| Compound | Case | Functional | Eckart tunneling factor at the highest transition state (100 °C) | Eckart tunneling factor at the highest transition state (200 °C) | Eckart tunneling factor at the highest transition state (300 °C) | Eckart tunneling factor at the highest transition state (400 °C) |
|---|---|---|---|---|---|---|
| the gas-phase protolysis SiH3N(CH3)2 + HCl → SiH3Cl + HN(CH3)2 | - | ωB97M-V//ωB97X-D3(BJ) | 1 | 1 | 1 | 1 |
| gas-phase oxidative addition of H$_{2}$ to IrCl(CO)$_{2}$ to form IrH$_{2}$Cl(CO)$_{2}$ | - | ωB97M-V//ωB97X-D3(BJ) | 1 | 1 | 1 | 1 |
| gas-phase addition of N$_{2}$H$_{4}$ to WOCl$_{4}$ to form W(NH$_{2}$NH)(OH)Cl$_{4}$ | - | ωB97M-V//ωB97X-D3(BJ) | 7.6 | 3.3 | 2.2 | 1.8 |
| gas-phase reaction MoO2Br2 + SiF(OH)(OSiH3)2 → MoO2(OSiF(OSiH3)2)Br + HBr | second reactant: a molecular model of a silanol beside a fluoride; surface modeled: silica | ωB97M-V//ωB97X-D3(BJ) | 1.3 | 1.2 | 1.1 | 1.1 |